| crystal | space group | system | theory | remark | m_e* [mₑ] |
|---|---|---|---|---|---|
| PbCd2Te3 | P3m1 | - | GLLB-SC | - | 0.20 |
| Ba2Ga2O5 | Imma, orthorhombic | - | mTASK | - | 0.26 |
| La2CoAlO6 | R-3, rhombohedral | - | PBEsol+U | - | 1.26 |
| SrCa2Ga4O9 | R32, rhombohedral | at the lattice parameters of SrCa2In4O9 | r²SCAN | - | 0.26 |
| Cs2H2Te | C2/c, monoclinic | -1% isotropic strain within the (010) plane | r²SCAN | - | 0.57 |
| RbAlS2 | P42/m, tetragonal | - | GGA-PBEsol | - | 0.42 |
| SrSi4O9 | C2, monoclinic | - | r²SCAN | - | 0.59 |
| PbCd3S3Se | R3m, rhombohedral | - | GGA-PBEsol | - | 0.25 |
| PbCd2SeTe2 | P3m1, trigonal | under 1 GPa | HSE06 | - | 0.69 |
| BiAsS4 | I-4, tetragonal | - | GGA-PBEsol | - | 0.57 |
| NaSrRhF6 | P312, trigonal | +0.8% isotropic strain within the (0001) plane | TASK | doubtful | 6.40 |
| BaAgBiS3 | P21/m, monoclinic | - | GGA-PBEsol | - | 0.37 |
| S | C2/c | +4.5% shear strain between [010] and [001] | TM | - | 0.54 |
| cubic calcium metasilicate perovskite | - | - | r²SCAN | - | 0.38 |
| KH2PO3S | Cm, monoclinic | +2% isotropic strain within the (001) plane | LAK | - | 0.45 |
| Ba2AgCuTe2F2 | P-4m2, tetragonal | - | r²SCAN | - | 0.34 |
| Mo2O2ICl7 | P1 | at 1 GPa | LDA | - | 1.28 |
| Sc2TaNbN4O2 | Pm | - | HLE16 | - | 2.66 |
| Sr2CdZnO2Te2 | P3m1, trigonal | - | HSEsol | - | 0.23 |
| CsRbNa2Cd2O4 | C2, monoclinic | -1.2% isotropic strain within the (001) plane | r²SCAN | - | 0.34 |
| gallium trichloride (GaCl3) | P21/c, monoclinic | under 8 GPa | TM | - | 0.64 |
| AuInSnTe4 | I-4, tetragonal | at the lattice parameters of AgInSnTe4 | HSE06 | - | 0.09 |
| Zn3CdGe4As6Sb2 | P1, triclinic | - | r²SCAN | doubtful: the gap is so narrow that the bands may be inverted | 0.02 |
| C2I4O2Pt2 | C2/c | - | rVV10 | doubtful | 1.39 |
| CsAsH | C2/m | - | SCAN | - | 0.46 |
| KNiO6I | P312 | +1.2% uniaxial strain along [0001] | GGA-PBEsol | doubtful | 3.63 |
| MgNa2SnS4 | P-42m, tetragonal | - | LDA | - | 0.28 |
| Na2MgCl2Br2 | Cmmm | - | HSE06 | - | 0.36 |
| In5AlP5Sb | Pmm2, orthorhombic | - | GGA-PBEsol | doubtful: the gap is so narrow that the bands may be inverted | 0.05 |
| Li2HgGeS3Se | Cm, monoclinic | - | GGA-PBEsol | - | 0.19 |
| β-aluminum titanate | - | [001] axis strained uniaxially by +1% | TASK | - | 2.52 |
| Cs2SnCl2At2 | I4/mmm, tetragonal | under 1 GPa | GGA-PBEsol | - | 0.22 |